| compound | symmetry | theory | remark | mixing energy relative to Pt<sub>6</sub>Ge<sub>2</sub>Si and Pt<sub>6</sub>Ta<sub>2</sub>Si in the P-6 structure [meV atom⁻¹] |
|---|---|---|---|---|
| GePt<sub>6</sub>SiTa | P-6 | PBEsol | doubtful: the cell and its end members may not have kept one structure | 49.03 |